homogeneous gas reaction in which CuI oxidatively adds CH4 to afford CuH(CH3)I by ωB97X-D3(BJ) (remark: a species has a lower, rearranged form; a species is a high-lying triplet, not what would really form) -> net atomic charge of Cu in the product from Hirshfeld population analysis 0.37 e